RPBE gives titanium mononitride (Fm-3m) ([100] compression with full transverse and shear relaxation) (remark: past the first instability in r2SCAN) a σ_true (compression positive) at compressive strain ε = 14% of 157.6 GPa, a σ_true (compression positive) at compressive strain ε = 16% of 199.6 GPa, a σ_true (compression positive) at compressive strain ε = 18% of 248.1 GPa, a σ_true (compression positive) at compressive strain ε = 20% of 304.5 GPa, a σ_true (compression positive) at compressive strain ε = 22% of 365.3 GPa and a σ_true (compression positive) at compressive strain ε = 24% of 425.2 GPa.

rev-vdW-DF2 predicts that C6H6 adsorbed on Si-terminated C49-TiSi2(021) (axes a < c < b) (remark: this method missed its lab check on binding energies) has a harmonic free energy of adsorption at 10 Pa and 200 °C of 0.62 eV, a harmonic free energy of adsorption at 10 Pa and 300 °C of 0.84 eV and a harmonic free energy of adsorption at 10 Pa and 400 °C of 1.06 eV.

r2SCAN ΔSCF gives the In_Si-Sb_Si associate in diamond cubic elemental silicon (charge 0, atom: Si with 3 Si at 2.33 Å and 1 In at 2.50 Å, 2.5 Å from the defect) (remark: such values missed their lab check; one k-point can split like atoms by about 0.3 eV; the frozen core may make Si's shifts 10 to 20% too large) a ΔE_B(Si 2p) relative to the perfect crystal of -0.51 eV, a Si 2p initial-state CLS vs. defect-free bulk of -0.46 eV and a core-hole screening component of the silicon 2p XPS chemical shift vs. the defect-free crystal of -0.05 eV.

r2SCAN+rVV10//rev-vdW-DF2 predicts that the surface reaction TiCpCl3(ads) + AlH2(ads) → TiCpCl2(ads) + AlH2Cl(ads) on Al-terminated Al3Ti(110) (remark: this method puts whole depositions too far uphill; may include the slab's own magnetism) has a ΔE of reaction with adsorbates at infinite separation of -1.24 eV.

transition-state theory on PBEsol with r2SCAN+rVV10's prefactor predicts that a single Cu adatom at a close-packed step on Cu(100) with Zn in every other edge site (remark: the same calculation in r2SCAN+rVV10 missed its lab check on barriers; the added element's arrangement is assumed) has a per-path rate constant for interlayer hopping down the step at 25 °C of 0.0059 s⁻¹, a per-path rate constant for interlayer hopping down the step at 100 °C of 5.6 s⁻¹, a per-path rate constant for interlayer hopping down the step at 250 °C of 14000 s⁻¹ and a per-path rate constant for interlayer hopping down the step at 400 °C of 1.1e+06 s⁻¹.

LDA on r2SCAN+rVV10 geometries gives a suspended 5-cation-layer-thick membrane cut parallel to the (110) plane of polar orthorhombic HfO2 (Pmn2_1) (hkl for a 3.4 × 5.1 × 3.8 Å cell, ε_biax = +3%, bare) (remark: not checked against measurements) a γ_surf (mean of both faces, relative to the equally strained crystal) of 1.65 J/m², an energy with respect to strain-free monoclinic bulk (P21/c) of 708.3 meV per cation, a ΔE_bulk of the parent crystal at the same strain vs. the strain-free m-phase (P21/c) of 197.5 meV per cation and an abs(E_vac(top face) − E_vac(bottom face)) of 0.01 eV.

ωB97X-D3(BJ) predicts that the reactant complex of the gas-phase protolysis MoO2Br2 + HCOOH → MoO2(HCOO)Br + HBr (singlet) has a r(H–Br) for the bond made in the reaction of 4.15 Å and a Mayer bond order (MBO) of the H–Br bond created during the reaction of 0.00.

transition-state theory with Eckart tunneling on PW6B95-D3(BJ)//ωB97X-D3(BJ) predicts that the gas-phase formation of CuH and Al(CH3)2Cl from CuCl and AlH(CH3)2 via ligand exchange (remark: not checked against measurements; in ωB97M-V at 300 °C it's limited by collisions, so only an upper bound; overstated, as the saddle lies below the reactants; the pair may be trapped as a complex) has a base-10 logarithm of the limiting high-pressure rate constant k_∞ in cm³ molecule⁻¹ s⁻¹ at 100 °C of -9.4, a base-10 logarithm of the limiting high-pressure rate constant k_∞ in cm³ molecule⁻¹ s⁻¹ at 200 °C of -9.4, a base-10 logarithm of the limiting high-pressure rate constant k_∞ in cm³ molecule⁻¹ s⁻¹ at 300 °C of -9.3 and a base-10 logarithm of the limiting high-pressure rate constant k_∞ in cm³ molecule⁻¹ s⁻¹ at 400 °C of -9.3.

HSE06-D3(BJ)//r2SCAN+rVV10 gives the reaction H2(g) → H* + H* (dissociative adsorption; H goes to the Al rest atom and H to the Al adatom) at an adatom and the nearest rest atom (bare Al and bare Al) on clean AlN(0001)-2×2 with Al adatoms (1.00 nm² cell) (remark: its k-points omit Γ, so the gap may be too wide) a theoretical band gap of the thin slab before the reaction step (surface states included) of 1.88 eV, an ε_HOMO of the starting slab relative to the vacuum level of -4.66 eV, a lowest unoccupied energy level of the starting slab with respect to vacuum of -2.78 eV, a theoretical gap between the highest occupied and lowest unoccupied levels of the thin slab at the transition state (surface states included) of 1.78 eV and a theoretical energy gap of the thin slab including surface states with the products bound to the surface of 1.62 eV.

HSE06 gives a stack of SiO2 on Si(001) under 1.5% biaxial compression (at interface 2) (remark: one small model of the interface; this method missed its lab check) a VBO (VBM of Si minus VBM of amorphous SiO2) of 4.17 eV and a conduction band minimum of amorphous SiO2 relative to the Si conduction band minimum of 2.35 eV.

HSE06 predicts that the oxygen vacancy with 2 neighboring O replaced by 2 N near the interface between amorphous SiO2 and amorphous InGaZnO4 (model 2) (a-InGaZnO4 side of interface 1, d = 1.2 Å) (remark: one site in one model; a metastable level; includes a wider rearrangement of the stack; this method missed its lab check) has a (+3/+2) charge transition level above the a-InGaZnO4 VBM of 1.00 eV.

ωB97M-V/C-PCM//B3LYP-D4 gives the aqueous cleavage of the Si-O bond of Si(CH3)3-OSi(OH)3 (a cluster model of a silylated oxide or low-k film) by H2SO4 (direct mechanism with no adduct intermediate, 3 additional explicit waters, preformed etchant complex at 1 mol/L) (remark: this method missed its lab check; the change with temperature is unreliable) a base-10 logarithm of the per-bond Eyring rate in s⁻¹ at 80 °C and a pre-associated etchant concentration of 1 mol L⁻¹ of -2.5 and a base-10 logarithm of the per-bond Eyring rate in s⁻¹ at 160 °C and a pre-associated etchant concentration of 1 mol L⁻¹ of -1.4.

transition-state theory on rev-vdW-DF2//r2SCAN+rVV10 gives the reaction aniline → NHPh* + H* (by N-H scission, with the H going to the surface's O) on Ru(0001), with a quarter layer of O in hcp hollows (2×2) (1.01 nm² cell, gas at 10 Pa) (remark: this method missed its lab check on sticking probabilities; the saddle may be that of another motion; with estimated vibrations) a decadic logarithm of the rate coefficient in s⁻¹ for reaction out of the adsorbed state at 250 °C of 4.8.

HSE06 (partly with r2SCAN force constants) + T-matrix and Boltzmann transport gives the point defect Mo_B in cubic boron nitride (charge state +1, 2 unpaired electrons, free-carrier scattering neglected, defect concentration 1 × 10²⁰ cm⁻³) (remark: the same calculation in r2SCAN missed its lab check on dopants that give free carriers; leaves out scattering by the defect's spin or reorientation; from a small supercell, whose images affect the defect strongly) a κ_lat at room temperature with the defects modeled as pure mass disorder of 358 W m⁻¹ K⁻¹.

HSE06 on r2SCAN geometries predicts that an O vacancy (charge +1; the missing O was bonded to 4 Zn; nearest metals Zn at 1.9 Å, Zn at 2.0 Å, Zn at 2.3 Å, Zn at 2.5 Å and Zn at 2.6 Å) in a-InGaZnO (In:Ga:Zn = 1:3:6) (remark: not checked against measurements; a learned potential made the glass; it may ionize in a larger cell; this form is never the stable one in HSE06) has an rms width of the whole ESR spectrum from In, Ga and H hyperfine coupling of 22.1 mT, an rms EPR linewidth ΔB_rms (whole pattern, In, Ga and H hyperfine structure, top-contributing nucleus left out) of 15.4 mT and a participation ratio P of the spin distribution (~150-atom cell, whole cell = 1) of 0.086.

DD-PBE0 on r2SCAN geometries predicts that interstitial Ru in a-SiCN:H with 21 at.% H (charge state 0, averaged over the lowest-energy site in each cell) (remark: not checked against measurements; the glass is a bond-switching model; the guest binds to a flaw of the glass in some cells; the glass settled further in some cells) has an E_sol (ref. free Ru atom) of -5.64 eV.

RPBE + Boltzmann transport gives C49 zirconium disilicide (remark: the same calculation in r2SCAN missed its lab check) an a-axis phonon-limited resistivity at 673 K of 39.6 uOhm cm, a ρ_ph along the b axis at 673 K of 98.9 uOhm cm, a phonon-limited electrical resistivity along c at 673 K of 33.2 uOhm cm and a direction-averaged phonon-limited resistivity at 673 K of 45.8 uOhm cm.

PBEsol ΔSCF on r2SCAN+rVV10 geometries predicts that a C atom (bonded to O and 2 C, and to Ni of the surface) of intact adsorbed acetone on clean (110) surface of NiAl (adsorbate coverage of 1.08 per nm²) (remark: its lab check passed, but had no case like this) has a C 1s core-level binding energy (CLBE, Fermi-level reference, aligned to one measured peak) of 285.04 eV.

rev-vdW-DF2 gives solid Al2(C12H18N2O2)(Me)4 (C12H18N2O2 has SMILES CC([O-])=CC(C)=NCCN=C(C)C=C(C)[O-]) (molecular crystal, space group P-1, 1 formula unit per primitive cell) (remark: this method missed its lab check on differences between like compounds; probably too high, as the crystal has no thermal expansion or disorder; a very soft mode may overstate the entropy and pressure) an entropy of sublimation at 298 K and 1 bar of 293 J/(mol K).

binary-encounter-Bethe (BEB) theory on Hartree-Fock orbitals with an ωB97M-V threshold gives gaseous SiCl3(OMe) (name: trichloro(methoxy)silane) (remark: not checked against measurements) a maximum total ionisation cross section by electron impact of 15.0 Å² and a position of the maximum in the electron ionisation cross-section of 77 eV.

B2GP-PLYP-D3(BJ)//ωB97X-D3(BJ) predicts that the gas-phase DEA pathway from AlH2(NH2) to the fragment anion NH2⁻ and its neutral counterpart AlH2 (remark: not checked against measurements) has a thermochemical reaction threshold ΔE(0 K) of 3.98 eV.

scalar-relativistic r2SCAN gives the isolated neutral Zn–Kr diatomic system (projectile: Kr, target: Zn at rest, energy: lab frame, scattering: classical, potential: repulsive part, state: lowest found) (remark: not checked against measurements) a nuclear contribution to the stopping cross section at 228 eV of 446 eV Å², a nuclear contribution to the stopping cross section at 685 eV of 820 eV Å², a nuclear contribution to the stopping cross section at 2282 eV of 1540 eV Å² and a nuclear contribution to the stopping cross section at 6845 eV of 2380 eV Å².

r²SCAN gives an O atom (bonded to 4 In; 2.93 Å from the defect) at interstitial H (charge +1; as a hydroxyl; nearest metals In at 2.5 Å, In at 2.6 Å, In at 2.6 Å, In at 2.9 Å and In at 3.1 Å) in a-InGaZnO (In:Ga:Zn = 10:1:1) (remark: not checked against measurements; a learned potential made the glass; without the cell's charged background, about 0.2 eV higher per unit of positive charge; with the core hole its sign may differ) an initial-state ΔBE(O 1s) vs. the O mean in the defect-free film of 0.34 eV and a change in the atom's initial-state O 1s binding energy on introducing the defect of -0.08 eV.

RPBE//r2SCAN+rVV10 predicts that the reaction 1/2 H2(g) → H(surface) on H adsorbed on clean Pd(111), coverage 7.6 nm⁻² (cell area 0.79 nm²) (remark: r2SCAN+rVV10 missed its lab check; its electronic state is in doubt; r2SCAN+rVV10's magnetism here may be an artefact) has an integral reaction energy at this coverage, averaged from zero coverage of -0.34 eV and an incremental reaction energy, averaged from 5.1 per nm² up to this coverage of -0.29 eV.